* oxidative attack of H2O2 in water on the Si–Si bond of Si(OH)2-Si at a (100)-type edge of the hydrogen-terminated Si10 cage model of silicon, stepwise oxidation mechanism, 3 additional explicit waters, etchant concentration 1 mol/L: PBE0-D3(BJ)/SMD//B3LYP-D4 (remark: this method missed its lab check; in ωB97M-V/SMD it lies below a neighboring minimum, so is no barrier from that side) Gibbs free energy of the first transition state (Si-O bond formation and H transfer) relative to the separated reactants at 25 °C 64.2 kJ mol⁻¹
* aqueous-phase Si–H scission of SiHF2-H by the HF2⁻ ion, explicit solvation by 3 further H2O, 1 mol dm⁻³ etchant, by an associative mechanism: ωB97M-V/C-PCM//B3LYP-D4 (remark: this method missed its lab check; no saddle was found, so a constrained structure stands in for it; in ωB97M-V/SMD it lies below a neighboring minimum, so is no barrier from that side) ΔG of TS1 for Si-F bond formation at 25 °C with respect to the separate reactants 29.8 kJ mol⁻¹
* hydrolytic cleavage of the Si–H bond in SiH(SiH3)2-H (a cluster representing silicon) in liquid water, model with 3 extra explicit waters, reacting associatively in pure water: PBE0-D3(BJ)/SMD//B3LYP-D4 (remark: this method missed its lab check; in ωB97M-V/SMD it lies below a neighboring minimum, so is no barrier from that side) Gibbs free energy of the first transition state (Si-O bond formation and 2 H transfers) relative to the separated reactants at 25 °C 114.0 kJ mol⁻¹
* breaking of the Ge-Si bond in a cluster model of SiGe, Ge(SiH3)2(OH)-SiH3, on reaction with OH⁻ in the aqueous phase, 1 M etchant, +3 explicit H2O, direct reaction, no adduct formed: PBE0-D3(BJ)/SMD//B3LYP-D4 (remark: this method missed its lab check; no saddle was found, so a constrained structure stands in for it) free energy of TS1 with respect to the isolated reactants at 25 °C (Ge–O bond forming, Ge–Si bond breaking, hydrogen transfer) 92.4 kJ mol⁻¹